DFT results

TlHf2TiS6 in P-62m; r2SCAN; crystal density 5.47 g/cm^3; cohesion energy 5.27 eV atom⁻¹; density of states at the Fermi level 0.44 per eV per atom
SrZrF6 in Cmme; r2SCAN; crystal density 4.41 g/cm^3; energy relative to competing phases -9 meV per atom; cohesion energy 5.76 eV atom⁻¹
BaAgBi in Pmmn; r2SCAN+rVV10; crystal density 7.61 g/cm^3; cohesion energy 3.34 eV atom⁻¹; density of states at the Fermi level 0.18 per eV per atom
TiP2 in C2/m; r2SCAN; crystal density 3.93 g/cm^3; energy relative to competing phases 178 meV per atom; density of states at the Fermi level 0.50 per eV per atom [expt.: TiP2 (phase not stated): density = 4.272 g/cm³ (X-ray)]
NpRh2Si2 in I4/mmm; r2SCAN; crystal density 9.97 g/cm^3; energy relative to competing phases -105 meV per atom; cohesion energy 5.96 eV atom⁻¹; density of states at the Fermi level 0.59 per eV per atom
Ba2CaF6 in P21/c; r2SCAN+rVV10; crystal density 4.91 g/cm^3; cohesion energy 5.55 eV atom⁻¹
Cu2AlRhO4 in R-3m; r2SCAN; crystal density 6.18 g/cm^3; energy relative to competing phases 31 meV per atom; cohesion energy 5.04 eV atom⁻¹
Hg2CrO5 in C2/m; r2SCAN; crystal density 6.62 g/cm^3; cohesion energy 3.42 eV atom⁻¹
USbAs in P4/nmm; r2SCAN; crystal density 9.68 g/cm^3; energy relative to competing phases 23 meV per atom; cohesion energy 4.40 eV atom⁻¹; density of states at the Fermi level 0.29 per eV per atom [expt.: density = 9.9 g/cm³ (Cu2Sb type, X-ray density, X-ray diffraction)]
Pd3TlH in Pm-3m; r2SCAN; crystal density 12.72 g/cm^3; energy relative to competing phases -36 meV per atom; cohesion energy 3.63 eV atom⁻¹; density of states at the Fermi level 0.08 per eV per atom
CeTh2O6 in I4/mmm; r2SCAN; crystal density 9.07 g/cm^3; energy relative to competing phases 7 meV per atom; cohesion energy 7.68 eV atom⁻¹
Cd3Br2 in P-3m1; r2SCAN+rVV10; crystal density 5.31 g/cm^3; energy relative to competing phases 207 meV per atom; cohesion energy 1.80 eV atom⁻¹
LiMoO2(PO4) in Fddd; r2SCAN; crystal density 2.99 g/cm^3; cohesion energy 5.30 eV atom⁻¹
ZrTe5 in Cmcm; PBE; crystal density 5.41 g/cm^3; energy relative to competing phases -43 meV per atom; cohesion energy 3.56 eV atom⁻¹; density of states at the Fermi level 0.03 per eV per atom [expt.: density = 6.102 g/cm³ (X-ray lattice constants)]
Pd2As3Se in P21; r2SCAN; crystal density 7.62 g/cm^3; energy relative to competing phases 10 meV per atom; cohesion energy 3.58 eV atom⁻¹; density of states at the Fermi level 0.41 per eV per atom
Rb3AlS3 in C2/m; r2SCAN; crystal density 2.85 g/cm^3; energy relative to competing phases -41 meV per atom; cohesion energy 3.58 eV atom⁻¹
Ni3Sn-type Mg0.75Cd0.25; r2SCAN; crystal density 3.60 g/cm^3; energy relative to competing phases -8 meV per atom; cohesion energy 1.63 eV atom⁻¹; density of states at the Fermi level 0.28 per eV per atom
BaPdAs in P213; PBEsol; crystal density 7.01 g/cm^3; density of states at the Fermi level 0.30 per eV per atom
maricite-type AgMgVO4; r2SCAN; crystal density 4.90 g/cm^3; energy relative to competing phases 11 meV per atom; cohesion energy 5.17 eV atom⁻¹
SrOsO5 in P21/c; r2SCAN+rVV10; crystal density 5.88 g/cm^3; energy relative to competing phases 27 meV per atom; cohesion energy 5.27 eV atom⁻¹
RaPdP in P213; r2SCAN; crystal density 8.00 g/cm^3; energy relative to competing phases 23 meV per atom; cohesion energy 3.96 eV atom⁻¹; density of states at the Fermi level 0.31 per eV per atom
gamma-ZrH in P42/mmc; r2SCAN+rVV10; crystal density 5.89 g/cm^3; energy relative to competing phases -13 meV per atom; cohesion energy 4.66 eV atom⁻¹; density of states at the Fermi level 0.43 per eV per atom
NaLiCaI4 in P2/m; PBE; crystal density 3.73 g/cm^3; energy relative to competing phases 17 meV per atom; cohesion energy 2.82 eV atom⁻¹
La3Mg3Ni2Au in P-6; r2SCAN; crystal density 6.36 g/cm^3; energy relative to competing phases 9 meV per atom; cohesion energy 3.67 eV atom⁻¹; density of states at the Fermi level 0.77 per eV per atom
ThNi2B2C in I4/mmm; r2SCAN; crystal density 9.26 g/cm^3; cohesion energy 6.39 eV atom⁻¹; density of states at the Fermi level 0.54 per eV per atom
CsCl-type LaAg; PBE; crystal density 7.29 g/cm^3; energy relative to competing phases 9 meV per atom; cohesion energy 3.65 eV atom⁻¹; density of states at the Fermi level 1.03 per eV per atom
Ta2NbBi in P4/mmm; r2SCAN+rVV10; crystal density 12.65 g/cm^3; energy relative to competing phases 41 meV per atom; cohesion energy 6.48 eV atom⁻¹; density of states at the Fermi level 0.93 per eV per atom
1T-Gd2CCl2 in P-3m1; r2SCAN+rVV10; crystal density 5.88 g/cm^3; energy relative to competing phases 12 meV per atom; cohesion energy 5.55 eV atom⁻¹
SrMgPt in Pnma; r2SCAN; crystal density 7.09 g/cm^3; energy relative to competing phases 5 meV per atom; cohesion energy 3.86 eV atom⁻¹; density of states at the Fermi level 0.32 per eV per atom
Zr2TcCo in Fm-3m; r2SCAN; crystal density 8.25 g/cm^3; cohesion energy 5.98 eV atom⁻¹; density of states at the Fermi level 0.428 per eV per atom
Na6MgCl8 Suzuki phase; r2SCAN+rVV10; crystal density 2.19 g/cm^3; energy relative to competing phases -1 meV per atom; cohesion energy 3.44 eV atom⁻¹
TlScTe2 in R-3m; r2SCAN+rVV10; crystal density 6.73 g/cm^3; energy relative to competing phases -50 meV per atom; cohesion energy 3.97 eV atom⁻¹